First-principles data

1. atomic H adsorbed on Mo(321) precovered with 10.8 F per nm², 1.11 nm² cell: rev-vdW-DF2 adsorbate net charge from Bader charge analysis -0.42 e, adsorption-induced work function change 0.23 eV, highest adsorbate normal-mode frequency (harmonic approximation) 1213 cm-1
2. atomic F adsorbed on bare Ru(0001), coverage 0.99 per nm²: r²SCAN+rVV10 Q_Bader(adsorbate), net -0.67 e, work function change upon adsorption 0.11 eV, absolute value of the Hirshfeld magnetic moment on the adsorbate 0.00 μ_B